Simulation summary

According to r²SCAN on r²SCAN+rVV10 geometries, a C atom (in CH3; bonded to 3 H, and to Ga of the surface) of reacted GaMe3 (split into C2H6Ga (on As) and CH3 (on Ga)) on clean GaAs(110) surface (surface concentration Γ = 0.74 nm⁻²) (remark: other products may be lower) has a Bader charge of C (ground state) of -0.35 e, a Bader charge of C (with the core hole, counting its charge) of -1.21 e and an adsorbate's gain of Bader electrons with the core hole (which overstates the charge transfer) of 0.39. According to r²SCAN-D4//PBE0-D3(BJ), the gas-phase reaction ZnH(NHtBu) → Zn + tBuNH2 (remark: not checked against measurements) has a reaction enthalpy at 298 K of 22.5 kJ/mol. According to HSE06, an indium vacancy complexed with hydrogen at an interstitial site in InGaZnO$_{4}$ [P2/m] (cation-ordered supercell, global-minimum configuration found per charge state) (remark: not checked against measurements) has a relaxation volume (charge -2, Fermi level at the valence band top) of 0.4 Å³, a relaxation volume (charge -2, Fermi level at the conduction band bottom) of -7.0 Å³, a slope of the formation energy with tensile biaxial strain in the (001) plane (charge -2, Fermi level at the valence band top) of -40 meV/% and a slope of the formation energy with tensile strain under uniaxial stress along [100] (charge -2, Fermi level at the valence band top) of 12 meV/%. At the rev-vdW-DF2 level, the reaction cyclo[C(CCH)CCHCHCHCH]* → cyclo[CCCHCHCHCH]* + CHC* on Ru(10-15) (remark: not checked against measurements) shows a reaction energy (each species adsorbed separately) of -0.08 eV. According to LAK on r²SCAN geometries, an O atom (bonded to 1 In and 2 Ga; 2.46 Å from the defect) at interstitial H (charge -1; as H on metal; nearest metals Ga at 1.5 Å, Ga at 2.6 Å, Ga at 2.9 Å, In at 2.9 Å and In at 3.3 Å) in amorphous oxide of In and Ga in the atomic ratio 2:1 (remark: such values missed their lab check; a learned potential made the glass; usually not the lowest form at this charge; includes a lasting rearrangement of the glass) has a quadrupole coupling C_Q of ¹⁷O of 5.53 MHz. According to ωB97X-D3(BJ), the gas-phase protolysis GeH4 + HCOOH → GeH3OCHO + H2 has a Ge-O distance (new bond in the first product) of 1.84 Å, a Ge-O Mayer bond order (new bond in the first product) of 0.89, a Hirshfeld charge on the Ge in the first product of 0.40 e, a H-H distance (new bond in the second product) of 0.76 Å and a H-H Mayer bond order (new bond in the second product) of 1.00. At the PBE0-D3(BJ)//ωB97X-D3(BJ) level, the electron-induced loss of a singly charged fluorine cation from gas-phase TiF$_{4}$(C$_{2}$H$_{4}$) leaving neutral TiF$_{3}$(C$_{2}$H$_{4}$) and 2 free electrons (remark: not checked against measurements) shows a thermochemical threshold energy at 0 K of 22.48 eV. At the LAK on r²SCAN geometries level, an O atom (bonded to 1 In and 3 Zn at 1.96 to 2.24 Å) in amorphous oxide of In and Zn in the atomic ratio 1:5 (defect-free, melt-quenched sample 1) (remark: such values missed their lab check; a learned potential made the glass) shows a quadrupole coupling C_Q of ¹⁷O of -1.64 MHz. According to r2SCAN, an In atom (bonded to 6 O; 3.88 Å from the defect) at interstitial H (charge -1; as H on metal; nearest metals In at 1.8 Å, In at 2.2 Å, In at 2.5 Å, In at 3.0 Å and In at 3.1 Å) in amorphous oxide of In and Ga in the atomic ratio 3:1 (remark: such values missed their lab check, which had only other elements; a learned potential made the glass; usually not the lowest form at this charge) has a quadrupole coupling C_Q of ¹¹⁵In of -173 MHz and a field-gradient asymmetry η of 0.24. At the ωB97M-V//ωB97X-D3(BJ) level, gaseous SnH2Me2 (name: dihydridodimethyltin) shows a change in the cation's energy on relaxing from the neutral's geometry of -0.97 eV. According to ωB97M-V//ωB97X-D3(BJ), the gas-phase ion-pair formation e⁻ + HiPr-fmd → (CH3)2CHNHCHNC(CH3)2⁺ + H⁻ + e⁻ (parent molecule: N,N'-diisopropylformamidine) (remark: not checked against measurements) has a thermochemical threshold energy at 0 K of 8.04 eV. At the r²SCAN with semicore states level, an In atom (bonded to 5 O at 2.09 to 2.19 Å) in amorphous In-Ga-Zn oxide (In:Ga:Zn = 1:1:2) (defect-free, quenched sample 5) (remark: such values missed their lab check, which had only other elements; a learned potential made the glass) shows a quadrupole coupling C_Q of ¹¹⁵In of 236 MHz. At the rev-vdW-DF2 level, PhEt adsorbed on bare Cu(111) (undissociated, 0.67 molecules/nm²) (remark: the same calculation in r2SCAN+rVV10 missed its lab check) shows an adsorption energy (negative if bound) of -0.76 eV. At the HSE06 on r²SCAN geometries level, an In atom (bonded to 4 O; 3.15 Å from the defect) at interstitial H (charge +1; as a hydroxyl; nearest metals Ga at 2.4 Å, Ga at 2.5 Å, In at 2.5 Å, In at 2.6 Å and Ga at 3.1 Å) in amorphous In-Ga oxide (In:Ga = 1:1) (remark: such values missed their lab check, which had only other elements; a learned potential made the glass) shows a quadrupole coupling C_Q of ¹¹⁵In of 264 MHz. At the r2SCAN level, In on Ga's site next to interstitial H in beta-Ga2O3 [C2/m] (charge +1, at a 6-fold site of Ga, C1 symmetry, local vibrational mode: the 2nd highest of 3, a bend or wag of H across its bond to O) shows a harmonic wavenumber of 1213 cm-1, a harmonic wavenumber (80-site cell, one k-point) of 1218 cm-1, a harmonic wavenumber (D in place of the defect's H) of 880 cm-1 and a harmonic wavenumber (¹⁸O in place of ¹⁶O at an O 1.00 Å from the defect's H) of 1211 cm-1. At the rev-vdW-DF2 level, the band of the bend of OH bonded to three Zn (the higher in wavenumber of 2 such; one mode per cell) at the reacting site after the step O-H* + MoO2Cl2 → O-MoO2Cl* + HCl on hydroxylated (0001) face of wurtzite-phase ZnO with bridging OH at an areal density of 5.6 nm⁻² (lateral cell size 1.1 nm²) (remark: such values missed their lab check in r2SCAN+rVV10; the slab has an unscreened polarization field; the product may have lower forms) shows a harmonic wavenumber of 694 cm-1. At the transition-state theory on r²SCAN+rVV10 level, the reaction O-H* + Mo(PhEt)2 → O-Mo(PhEt)(PhEt·H)* (Mo(PhEt)2 = bis(ethylbenzene)molybdenum) on amorphous Ta2O5 with 4.7 OH per nm² (1.27 nm² cell, gas at 10 Pa) (remark: this method missed its lab check on sticking probabilities; a lower path may exist; crowded by its periodic images; one patch of a glass that a learned potential made; the path runs on past a lower product; the slab has a lower form) shows a log10 of the reverse rate constant in s⁻¹ (250 °C) of 6.6. According to HSE06-D3(BJ)//r²SCAN+rVV10, tetrakis(dimethylamido)hafnium adsorbed on amorphous TiO$_{2}$ with 4.1 OH/nm² (lateral cell area: 1.46 nm²) (remark: not checked against measurements; one patch of a glass that a learned potential made) has a molecular adsorption energy (negative if bound) of -2.49 eV. At the r²SCAN+rVV10 level, tetragonal P42/nmc HfO$_{2}$ with Si substituting 6.25% of the cations (in-plane lattice fixed to the polar phase's (001) plane at -3% biaxial strain, most stable orientation of this phase, one Hf$_{30}$Si$_{2}$O$_{64}$ special quasirandom structure) (remark: this method missed its lab check; the tetragonal cell is distorted, and is tetragonal only on average) shows an energy relative to the polar Pca21 film of -41.5 meV per formula unit. According to optB88-vdW//rev-vdW-DF2, B2* on Mo(110) (remark: the same calculation in rev-vdW-DF2 missed its lab check) has a formation energy (against BH3(g) and H2(g)) of -2.01 eV. According to PBE0-D3(BJ), the gas-phase reaction SnCl3(NHEt) → SnCl3 + NHEt has a Sn-N distance to the leaving ligand in the reactant of 1.998 Å, a total Wiberg-Mayer bond order to the leaving ligand of 0.86, a relaxed force constant of the bond that breaks of 272 N/m, a Bader charge on the leaving ligand in the reactant of -0.42 e and an electronic dissociation energy to unrelaxed fragments of 275 kJ/mol. At the r²SCAN+rVV10 level, the reaction N-H* + Mo(MeCp)(CO)2(NO) → N-Mo(CO)2(NO)* + MeCpH (Mo(MeCp)(CO)2(NO) = dicarbonyl(methylcyclopentadienyl)(nitrosyl)molybdenum) on AlN(0001) with 3/4 ML NH$_{2}$ and 1/4 ML NH$_{3}$ on the top-layer Al atoms (lateral cell area: 1.00 nm²) (remark: the polar slab has an unscreened field) shows a H-C distance at the transition state (a bond that the reaction forms) of 1.26 Å, a Mo-N distance at the transition state (a bond that the reaction forms) of 2.39 Å, a N-H distance at the transition state (a bond that the reaction breaks) of 1.51 Å and a lower bound on the transition state's imaginary frequency of 528 cm-1. At the r²SCAN-D4/SMD//B3LYP-D4 level, the aqueous cleavage of the Ge-Si bond of GeH3-SiH3 (a cluster model of SiGe) by OH⁻ (3 further explicit waters, etchant at 1 mol/L, direct path with no adduct) (remark: this method missed its lab check) shows a Gibbs energy of the reactant complex relative to the separated reactants (25 °C) of 30.5 kJ/mol, a Gibbs energy of the first transition state relative to the separated reactants (Ge-O forms and Ge-Si breaks, 25 °C) of 115.6 kJ/mol, a Gibbs energy of the intermediate relative to the separated reactants (with the bond broken and a new group on the center, 25 °C) of 102.1 kJ/mol, a Gibbs energy of the second transition state relative to the separated reactants (H transfer, 25 °C) of 98.0 kJ/mol and a Gibbs energy of the product complex relative to the separated reactants (25 °C) of 19.0 kJ/mol. At the r²SCAN ΔSCF on r²SCAN+rVV10 geometries level, a Sn atom (in C8H25N4Sn; bonded to 4 N, and to O of the surface) of reacted Sn(NMe2)4 (turned into C8H25N4Sn (with H from the slab, on O)) on amorphous SiO$_{2}$ with 4.1 OH groups/nm² (surface concentration Γ = 0.69 nm⁻²) (remark: its lab check passed, but had no case like this; one small patch, and a learned potential made the glass; the surface is metastable, as it has a lower form; its calibration, in a metal, may not carry over; other products may be lower) shows a core-level Sn 3d5/2 binding energy (from the vacuum level of the adsorbate-free surface, calibrated to one measured line) of 492.10 eV.